{"compound": "amorphous-phase InGaZnO4", "system": "O atom (neighbours Zn at 1.89 Å (which has 4 O), Zn at 1.91 Å (3 O), In at 2.07 Å (5 O); 2.46 Å from the defect) at an O vacancy (charge 0; the missing O was bonded to 1 In, 1 Ga and 1 Zn; nearest metals In at 1.4 Å, Ga at 1.6 Å, Zn at 2.3 Å, Zn at 2.8 Å and Zn at 3.0 Å), broadening width 1 eV, energies corrected to reproduce the experimental peak in ZnO", "method": "r2SCAN with half a core hole", "remark": "such values missed their lab check; a learned potential made the glass", "photon energy at which the O K-edge absorption cross section first reaches 0.25 Mb [eV]": 531.49, "centroid energy of the O K-edge absorption spectrum between 528 and 548 eV [eV]": 538.57, "oxygen K-shell absorption peak energy Ep (only peak) [eV]": 536.4}